compound & symmetry & case & theory & remark & result \\
\hline
tetragonal La$_5$LuIn$_2$N$_2$ & I4/mmm & - & r2SCAN+SOC & - & volume 26.0 Å^3/atom \\
Ba2AgP & R3m & - & r²SCAN & - & unit-cell parameter a 4.663 Å; lattice parameter c 24.51 Å; ρ$_{calc}$ 4.462 g cm⁻³; average nearest-neighbour interatomic distance 3.278 Å \\
2H-TaSe2 & P63/mmc & -1.6% uniaxial strain along [1-100] & LDA & - & D(E) averaged from about 0.2 eV below to about 0.2 eV above E$_F$ 0.828 states/eV per atom \\
BaZnF4 & Cmcm & - & GGA-PBEsol & without LO-TO splitting & highest Γ-point phonon frequency 526 cm^-1 \\
trigonal InGa$_4$AlP$_6$ & P3m1 & - & LDA & - & hole effective mass (harmonic mean over directions) 0.284 m0 \\
tetragonal MgTe & P4$_2$/mnm & - & GGA-PBEsol & - & lowest ω$_{opt}$(Γ) (< 0 if imaginary) 12.30 cm^-1; Tr(κ$_L$)/3 at room temperature 3.193 W/(m K); κ$_L$ perpendicular to c at room temperature 2.933 W/(m K); κ$_L$ along the c axis at room temperature 3.713 W/(m K); direction-averaged lattice contribution to the thermal conductivity at room temperature with every element isotopically pure 3.248 W/(m K) \\
L12 Ni3Fe & Pm-3m & +2.4% biaxial strain in the (001) plane & EAM (force field) & - & strain energy 4.956 meV atom⁻¹; average in-plane stress (σ$_{xx}$ + σ$_{yy}$)/2 (tensile > 0) 2.594 GPa \\
hexagonal ZrNiSn & P6$_3$mc & on the lattice of ZrPdSn & PBEsol+DMFT & - & maximum long-time d-shell magnetic moment in the paramagnetic phase 0.023 μB; instantaneous d-shell moment (maximum over sites) 1.011 μB; m*/m$_{band}$ 1.175 \\
Ga2Al3P2Sb3 & R3m & - & PET-OMAD-S (machine-learned potential) & - & Hill shear modulus 30.23 GPa; polycrystalline Young's modulus (Hill) 77.65 GPa; elastic stiffness coefficient c$_{11}$ 105.1 GPa; elastic stiffness coefficient c$_{12}$ 40.37 GPa; elastic stiffness coefficient c$_{13}$ 32.59 GPa; elastic stiffness coefficient c$_{33}$ 119.3 GPa \\
InGaSSe2 & Cc & -0.5% biaxial strain in the (010) plane & r²SCAN & - & unit-cell parameter a 6.874 Å; b lattice parameter 11.87 Å; lattice parameter c 6.857 Å; ρ$_{calc}$ 4.725 g cm⁻³; average nearest-neighbour interatomic distance 2.344 Å; minimum first-shell coordination distance d$_{min}$ of Ga 2.210 Å \\
monoclinic ordered Ga$_{0.5}$Al$_{0.5}$As$_{0.75}$Sb$_{0.25}$ & C2 & - & r²SCAN & without LO-TO splitting & highest Γ-point phonon frequency 354 cm^-1 \\
ScRbGeCl6 & P312 & - & GAM & doubtful & hole effective mass (harmonic mean over directions) 5.374 m0 \\